Formula, Space group, Method, Total magnetic moment per atom [μ_B/atom]
Ba-Rh compound BaRh2, I41/amd, GGA-PBEsol, 0.00